First-principles data

With r²SCAN+rVV10, we obtain for rhombohedral Al$_2$InCsBr$_8$ in R-3 a density of states effective mass for electrons of 0.51 m0, an effective density of states in the conduction band at 300 K of 9.2e+18 cm^-3, an energy offset of the second conduction band from the first of 0.58 eV, a valence-band hole effective mass of 4.4 m0, a DOS effective mass m*$_{DOS}$ (holes) of 11 m0 and an effective density of states for holes at T = 300 K of 9.3e+20 cm^-3.
Calculations on triclinic Sn$_2$MnTlCl$_8$ in P-1 with r²SCAN+U+rVV10 yield a density of states effective mass for electrons of 2.1 m0, an effective density of states in the conduction band at 300 K of 7.4e+19 cm^-3, a CB1–CB2 separation within the CBM spin channel of 2.79 eV, an exchange splitting between the conduction band minima of the two spin channels of 2.33 eV, a valence-band hole effective mass of 1.2 m0 and a DOS effective mass m*$_{DOS}$ (holes) of 1.2 m0.
With r²SCAN+rVV10, we obtain for monoclinic SnIn$_2$HgBr$_4$ in C2/m a density of states effective mass for electrons of 0.55 m0, an effective density of states in the conduction band at 300 K of 1e+19 cm^-3, an energy offset of the second conduction band from the first of 1.07 eV, a valence-band hole effective mass of 0.51 m0, a DOS effective mass m*$_{DOS}$ (holes) of 0.90 m0 and an effective density of states for holes at T = 300 K of 2.1e+19 cm^-3.
With r²SCAN+rVV10, we obtain for orthorhombic AuNdSrTe$_3$ in Cmcm a density of states effective mass for electrons of 1.1 m0, an effective density of states in the conduction band at 300 K of 2.9e+19 cm^-3, an energy offset of the second conduction band from the first of 0.00 eV, a valence-band hole effective mass of 0.46 m0, a DOS effective mass m*$_{DOS}$ (holes) of 0.60 m0 and an effective density of states for holes at T = 300 K of 1.2e+19 cm^-3.
With r²SCAN+rVV10, we obtain for triclinic UK$_2$As$_2$Se$_6$ in P-1 a density of states effective mass for electrons of 12 m0, an effective density of states in the conduction band at 300 K of 1e+21 cm^-3, a CB1–CB2 separation within the CBM spin channel of 0.19 eV, a valence-band hole effective mass of 15 m0, a DOS effective mass m*$_{DOS}$ (holes) of 10 m0 and an effective density of states for holes at T = 300 K of 8.4e+20 cm^-3.
With r²SCAN+rVV10, we obtain for monoclinic C$_6$H$_2$N$_{14}$O$_4$ in P2$_1$/c a density of states effective mass for electrons of 6.9 m0, an effective density of states in the conduction band at 300 K of 4.5e+20 cm^-3, an energy offset of the second conduction band from the first of 0.00 eV, a valence-band hole effective mass of 4.2 m0, a DOS effective mass m*$_{DOS}$ (holes) of 3.4 m0 and an effective density of states for holes at T = 300 K of 1.6e+20 cm^-3.
With r2SCAN, we obtain for tetragonal TiCa$_2$GeO$_6$ in P4/mmm a density of states effective mass for electrons of 4.0 m0, an effective density of states in the conduction band at 300 K of 2e+20 cm^-3, an energy offset of the second conduction band from the first of 0.00 eV, a valence-band hole effective mass of 1.8 m0, a DOS effective mass m*$_{DOS}$ (holes) of 4.2 m0 and an effective density of states for holes at T = 300 K of 2.2e+20 cm^-3.
With r²SCAN+U+rVV10, we obtain for orthorhombic NiPt(NH$_3$)$_4$(C$_2$O$_4$)$_2$·4H$_2$O in I222 a density of states effective mass for electrons of 13 m0, an effective density of states in the conduction band at 300 K of 1.2e+21 cm^-3, a CB1–CB2 separation within the CBM spin channel of 0.06 eV, an exchange splitting between the conduction band minima of the two spin channels of 0.00 eV, a valence-band hole effective mass of 7.1 m0 and a DOS effective mass m*$_{DOS}$ (holes) of 7.6 m0.
With r²SCAN+U, we obtain for monoclinic Ba$_2$CmWO$_6$ in C2/m a density of states effective mass for electrons of 1.5 m0, an effective density of states in the conduction band at 300 K of 4.4e+19 cm^-3, a CB1–CB2 separation within the CBM spin channel of 0.04 eV, a valence-band hole effective mass of 1.8 m0, a DOS effective mass m*$_{DOS}$ (holes) of 2.9 m0 and an effective density of states for holes at T = 300 K of 1.2e+20 cm^-3.
With r²SCAN+rVV10, we obtain for triclinic C$_7$H$_{17}$Cl$_3$NOTa in P-1 a density of states effective mass for electrons of 8.8 m0, an effective density of states in the conduction band at 300 K of 6.6e+20 cm^-3, an energy offset of the second conduction band from the first of 0.03 eV, a valence-band hole effective mass of 7.3 m0, a DOS effective mass m*$_{DOS}$ (holes) of 8.4 m0 and an effective density of states for holes at T = 300 K of 6.1e+20 cm^-3.
With r2SCAN, we obtain for AuSiF6 in P-1 a density of states effective mass for electrons of 40 m0, an effective density of states in the conduction band at 300 K of 6.4e+21 cm^-3, a CB1–CB2 separation within the CBM spin channel of 2.33 eV, a DOS effective mass m*$_{DOS}$ (holes) of 31 m0, an effective density of states for holes at T = 300 K of 4.3e+21 cm^-3 and an energy offset ΔE to the next same-spin valence band of 0.33 eV.
With r²SCAN+rVV10, we obtain for monoclinic NpCsGeI$_6$ in C2 a density of states effective mass for electrons of 12 m0, an effective density of states in the conduction band at 300 K of 1e+21 cm^-3, a CB1–CB2 separation within the CBM spin channel of 0.02 eV, an exchange splitting between the conduction band minima of the two spin channels of 0.52 eV, a DOS effective mass m*$_{DOS}$ (holes) of 11 m0 and an effective density of states for holes at T = 300 K of 9.7e+20 cm^-3.